Formula  Case  Functional  Remark  (0/-1) charge transition level above the VBM of In₀.₅Ga₀.₅As [eV]
an As dangling bond (backed by one As, one Ga and one In) with Se in place of the As near the interface of Al2O3 on As-terminated In0.5Ga0.5As(001)  0.9 Å into the In0.5Ga0.5As from interface 1, the upper As-terminated (001) face of In0.5Ga0.5As against Al2O3  TASK  one site in one model; a metastable level in HSE06; the same calculation in HSE06 missed its lab check  0.59